At the TASK level, orthorhombic Cd1 S2 Sn1 (space group Pmmm) shows a DOS within ~0.2 eV of EF of 0.108 states/eV per atom.
According to r²SCAN+SOC, tetragonal Hf1 Mo1 Ni1 Ti1 (space group P4mm) (lattice parameters set to HfTiMoPd values) has a DOS within ~0.2 eV of EF of 0.845 states/eV per atom and a mean Fermi velocity ⟨vF⟩ of 3.348 10⁵ m/s.
At the r²SCAN+D3(BJ) level, orthorhombic Ag1 Nb5 (space group Cmmm) (under uniaxial strain of +3% in the [100] direction) shows a DOS within ~0.2 eV of EF of 0.894 states/eV per atom, an elastic strain energy of 6.878 meV per atom and an axial stress under uniaxial loading (tensile positive) of 3.673 GPa.
According to HSE06, hexagonal Pd₂Ge has a DOS within ~0.2 eV of EF of 0.188 states/eV per atom.
According to r²SCAN, tetragonal Ir1 Rh3 (space group I4/mmm) has a DOS within ~0.2 eV of EF of 1.131 states/eV per atom, a mean Fermi velocity ⟨vF⟩ of 5.189 10⁵ m/s, a directionally averaged bare plasma frequency of 8.821 eV, a Drude plasma frequency for light polarized in the basal plane of 9.000 eV, a free-carrier plasma energy in the c direction of 8.451 eV and a directionally averaged resistivity–mean free path product of 4.114 10⁻¹⁶ Ω m².
At the WC+SOC level, tetragonal Au2 La1 Pt1 (space group I4/mmm) shows a DOS within ~0.2 eV of EF of 0.447 states/eV per atom and a mean Fermi velocity ⟨vF⟩ of 4.672 10⁵ m/s.
According to PBEsol+SOC, tetragonal Ga1 Y2 (space group I4/mmm) has a DOS within ~0.2 eV of EF of 0.881 states/eV per atom and a mean Fermi velocity ⟨vF⟩ of 2.781 10⁵ m/s.
At the LDA level, LaCuZnGa2 (space group I-4m2) shows a DOS within ~0.2 eV of EF of 0.391 states/eV per atom.
According to r²SCAN, tetragonal Ba1 Hg1 In3 (space group I4̄m2) has a DOS within ~0.2 eV of EF of 0.382 states/eV per atom, a Hill shear modulus of 12.53 GPa, a Young's modulus E in the Hill approximation of 34.01 GPa, a c11 of 55.26 GPa, a c12 of 23.98 GPa and a c13 of 35.38 GPa.
At the PBEsol level, tetragonal Ga1 Ir1 N1 Sr2 (space group P4/mmm) shows a DOS within ~0.2 eV of EF of 0.556 states/eV per atom, a Hill shear modulus of 33.24 GPa, a Young's modulus E in the Hill approximation of 86.86 GPa, a c11 of 114.7 GPa, a c12 of 13.44 GPa and a c13 of 43.18 GPa.
According to LDA, hexagonal Ni3 Sb1 Sn2 (space group P6/mmm) has a DOS within ~0.2 eV of EF of 0.673 states/eV per atom.
At the PBEsol level, rhombohedral Fe1 Nb2 V3 (space group R3̄m) (+3% biaxial strain in (0001), no Poisson relaxation) shows a DOS within ~0.2 eV of EF of 0.969 states/eV per atom, an elastic strain energy of 34.18 meV per atom and a mean in-plane stress σ∥ (positive = tensile) of 12.09 GPa.